DFT results

compound & space group & system & functional & remark & result \\
\hline
β-Ga2O3 & C2/m & C on O's site, charge -2, on the O site with 4 Ga at 1.87 to 2.07 Å & r2SCAN & such values missed their lab check, which had only other elements & initial-state Ga 2p BE shift vs. pristine bulk (one atom at 1.9 Å from the defect center, lower-valued of 2 distinct environments there) -1.42 eV; Ga 2p BE shift vs. defect-free bulk in the initial-state approximation (single atom 1.9 Å from the defect centre, higher-valued of 2 environments at this distance) -1.24 eV; average change in gallium 2p binding energy from its perfect-crystal value for 2 atoms 2.0 Å from the defect center (initial-state approximation) -1.37 eV \\
ZrO₂:Ce (Pca2₁, Ce on 3.12% of cation sites) & - & σ = 0, Zr₃₁CeO₆₄ SQS (one configuration), monodomain, direction 1 = longest axis, direction 3 = +P defined from the fluorite structure & HSE06 & not checked against measurements & piezoelectric charge coefficient (d33) -1.7 pm/V; piezoelectric charge coefficient (d31) -4.3 pm/V; piezoelectric charge coefficient (d32) -2.5 pm/V; piezoelectric charge coefficient (d15) -3.8 pm/V; piezoelectric charge coefficient (d24) 7.3 pm/V; film piezoelectric modulus d33,f under substrate clamping, along c -3.69 pm/V \\
second transition state in the aqueous cleavage of the Si-Si bond of SiH(SiH3)(OH)-SiH3 (a cluster model of silicon) by acid hydrolysis with H3O⁺ & - & 3 further explicit waters, etchant at 1 mol/L, associative path; at this point: Si-Si breaks and 2 H transfers & ωB97M-V/SMD//B3LYP-D4 & - & bond order (Wiberg) of the Si–Si linkage to the departing fragment 0.27; q_IAO(central Si) 1.08 e; intrinsic atomic orbital (IAO) charge of the departing silicon -0.19 e \\
reaction NiI* → Ni* + I* on Ni-terminated δ-Ni2Si(100) (axes b < a < c) & - & - & rev-vdW-DF2 & this method puts whole depositions too far uphill & energy of reaction with all species adsorbed separately 0.21 eV \\
orthorhombic dinickel germanide & - & r2SCAN-optimized geometry with lattice parameters b < a < c & LAK + Boltzmann transport with a constant mean free path & not checked against measurements & three-axis average of the transverse orbital MR at a field-mean free path product of 100 T nm 1.1 %; three-axis average of the transverse orbital MR at a field-mean free path product of 1000 T nm 24 %; longitudinal orbital MR ratio [ρ(B) − ρ(0)]/ρ(0) at Bℓ = 100 T nm, three-axis mean 0.71 %; longitudinal orbital MR ratio [ρ(B) − ρ(0)]/ρ(0) at Bℓ = 1000 T nm, three-axis mean 14 % \\
rutile SnO2 & P42/mnm & Au on Sn's site, charge +1, no free-carrier scattering, 1e20 defects/cm³, averaged over directions & r²SCAN + T-matrix and Boltzmann transport & this method missed its lab check on dopants that give free carriers; the defect's scattering is probably a little low & κ_lat(200 K) 61.2 W m⁻¹ K⁻¹; κ_lat(400 K) 29.2 W m⁻¹ K⁻¹; κ_lat(600 K) 19.1 W m⁻¹ K⁻¹ \\
Pt4 cluster adsorbed on clean alpha-Al₂O₃(0001) & - & non-reacted adsorption configuration & r²SCAN+rVV10 & this method missed its lab check; the flat form isn't level & energy of the heaped or upright form less the flat-lying form 0.43 eV \\
Hf₀.₅Zr₀.₅O₂:C (Pca2₁, C on 12.5% of cation sites) & - & σ = 0, Hf₁₄Zr₁₄C₄O₆₄ SQS (one configuration), monodomain, direction 1 = longest axis, direction 3 = +P defined from the fluorite structure & PBEsol & not checked against measurements & piezoelectric coefficient e31 1.24 C m⁻²; piezoelectric coefficient e32 -1.40 C m⁻²; piezoelectric coefficient e15 -0.05 C m⁻²; piezoelectric coefficient e24 1.16 C m⁻² \\